When an F atom (in CHF2; bonded to C; one of 2 alike) of reacted CF2 (turned into CHF2 (with H from the slab, on C)) on CH₃-functionalized a-SiO₂ with 4.1 Si-CH₃ sites per nm² (surface coverage 0.69 nm⁻²) is calculated with HSE06 ΔSCF on r2SCAN+rVV10 geometries (remark: not checked against measurements; one small patch, and a learned potential made the glass; other products may be lower), the F 1s core-level shift with respect to C-bound F in gaseous CF₂ is -3.59 eV. We ran HSE06 ΔSCF on r2SCAN geometries on F_{O} in monoclinic hafnium oxide (charge -1, on the O site with 3 Hf at 2.04 to 2.14 Å, atom: F with 3 Hf at 2.16 to 2.26 Å and 6 O at 2.48 to 2.78 Å, part of the defect) (remark: such values missed their lab check, which had only other elements) and found that its F 1s core-level binding energy shift relative to substitutional F on the O site in charge state +1 is -0.77 eV. When an F atom (bonded to C; one of 6 alike) of intact adsorbed hexafluoroacetylacetone (enol) on amorphous Al2O3 with 7.2 OH per nm² (coverage 0.90 per nm²) is calculated with r2SCAN ΔSCF on r2SCAN+rVV10 geometries (remark: not checked against measurements; one small patch, and a learned potential made the glass; the surface is metastable, as it has a lower form), the core-level shift (CLS) of F 1s with respect to F bound to C and 1.34 Å from its heavy neighbour in the free hexafluoroacetylacetone molecule is -0.96 eV, the initial-state part of the F 1s shift (relative to F bonded to C in gaseous Hhfac, 1.34 Å from its heavy neighbour) is -0.35 eV and the final-state (screening) part of the F 1s shift (relative to F bonded to C in gaseous Hhfac, 1.34 Å from its heavy neighbour) is -0.61 eV. When a C_{Si}-Fᵢ pair in c-silicon (charge -1, atom: F with 2 Si at 1.89 to 2.01 Å, part of the defect) is calculated with HSE06 ΔSCF on r2SCAN geometries (remark: such values missed their lab check, which had only other elements; one k-point can split like atoms by about 0.3 eV), the F 1s core-level shift with respect to the fluorine interstitial in the +1 charge state is -3.82 eV.